According to r2SCAN+rVV10, RbMg4ScAs4 [P2/m] (+3% biaxial strain in the (001) plane) has a calculated direct band gap of 0.725 eV. According to DFT (r2SCAN), Hf2 La1 O7 Sc1 [Immm] (C2 order with 67% unlike pairs) (remark: doubtful: the cells may differ in a second way, such as a distortion that only some of them made, so their differences needn't come from the stated change) has a calculated energy gap of 3.87 eV. At the rev-vdW-DF2 level, Mo4S4SeTe3 [P3m1] shows an a-axis length of 3.320 angstrom, a lattice constant c of 26.14 angstrom, a density ρ of 6.483 g cm⁻³, a mean NN distance of 2.511 angstrom, a shortest S–X distance (X in the first shell) of 2.423 angstrom and a maximum distance from S to its first-shell neighbors of 2.436 angstrom. According to DFT (PBE), Nb1 O5 V1 [Cm] (+1.5% biaxial strain in the (001) plane) has an electron effective mass of 1.24 m_e.